Crystal, Symmetry, Theory, Computed minimum direct band gap with spin-orbit coupling [eV]
RbAuBr2 (rubidium gold bromide), R-3m, r²SCAN+rVV10, 3.62
PbCeBr6, R-3, r²SCAN+rVV10, 0.97
K2CeW3O12 (potassium cerium tungsten oxide), R-3m, r2SCAN, 2.04
PaIrSn intermetallic, F-43m, r2SCAN, 0.37
ZnSb2O3Br2, P-1, r²SCAN+rVV10, 3.13
K2AuPO4, P21/m, r2SCAN, 2.29
K3Bi2P3O12, C2/c, r2SCAN, 3.70
Na2ICl, R-3m, r²SCAN+rVV10, 3.47